| Formula | Symmetry | System | Functional | Remark | Aluminum-27 nuclear quadrupole coupling eQV_zz/h [MHz] | Local spin population from Voronoi analysis [electrons] |
|---|---|---|---|---|---|---|
| corundum (Al2O3) | - | Mg-for-Al substitution adjacent to a Zn-for-Al substitution, charge -1, spin 1/2, about C1 symmetry, nucleus: Al with 6 O at 1.86 to 1.97 Å, 1.86 Å from the atom with the most spin | DD-PBE0 on HSE06 geometries | HSE06, which gave the structure, may spread the hole too far | -1.91 | -0.005 |
| wurtzite AlN | P63mc | Au on Al's site, charge -1, spin 1/2, about C3v symmetry, nucleus: Al with 4 N at 1.86 to 1.91 Å, 3.11 Å from the atom with the most spin, mean of 3 alike | r2SCAN on HSE06 geometries | - | 3.98 | 0.001 |
| N2 O1 Si2 | Cmc2_1, orthorhombic | Al-for-Si substitution adjacent to an Al-for-Si substitution, charge -1, spin 1/2, about C1 symmetry, nucleus: Al with 1 O at 1.70 Å and 3 N at 1.81 to 1.88 Å, part of the defect, 1.88 Å from the atom with the most spin | r2SCAN on HSE06 geometries | - | 8.48 | -0.003 |